1. LaCuBi2 in P4/nmm: r2SCAN+rVV10 single-crystal elastic constant C11 111 GPa, single-crystal elastic constant C12 47.5 GPa, single-crystal elastic constant C13 49.6 GPa, single-crystal elastic constant C33 79.6 GPa, single-crystal elastic constant C66 46.9 GPa
2. Ba2Co12Si7 in P-6: r2SCAN plasma frequency 1.83 eV, Fermi-surface rms average of v_F 1.62 ×10⁵ m/s, λ × ρ_0 26.8 ×10⁻¹⁶ Ω m², minimum plasma frequency 1.45 eV, Drude plasma energy (maximum over directions) 2.41 eV, ρλ along the most favorable axis 16.4 ×10⁻¹⁶ Ω m²
3. Pb2VBr6 in R-3: r2SCAN+U+rVV10 shifted to the HSE06 gap calculated absorption threshold measured from the band-gap energy 0.59 eV, photon energy hν at the 10 per micron onset of direct absorption 4.33 eV, 589 nm absorption coefficient due to k-conserving transitions 0.00 per μm, ideal PCE at 0.5 μm absorber thickness (direct transitions only) 3.4 %
4. CaPd2GeSi in P4/nmm: r2SCAN L* 86, a* (CIELAB colour) -2, b* value 12, C* value in CIELAB color space 13
5. MgRhIrIn in F-43m: r2SCAN spectral reflectance R(λ) at 450 nm 49 %, spectral reflectance R(λ) at 550 nm 52 %, spectral reflectance R(λ) at 633 nm 56 %, spectral reflectance R(λ) at 650 nm 56 %
6. C4H5N3I2 in P-1: r2SCAN+rVV10 I 5p PDOS per atom integrated over occupied states 4.8, barycentre of the filled part of the I 5p band referenced to the valence band edge E_v -1.74 eV
7. ZrCrPt14 in P4/mmm: r2SCAN Zr 4d PDOS per atom integrated over occupied states 2.9, occupied Zr 4d band center relative to the Fermi level -3.82 eV, Cr 3d PDOS per atom integrated over occupied states 4.8, occupied Cr 3d band center relative to the Fermi level -2.14 eV, Pt 5d PDOS per atom integrated over occupied states 8.9, occupied Pt 5d band center relative to the Fermi level -3.41 eV
8. YScMn2Ge2C in Cm: r2SCAN worst-axis resistivity scaling figure of merit ρ_0 × λ 111 ×10⁻¹⁶ Ω m², transport spin polarisation 5 %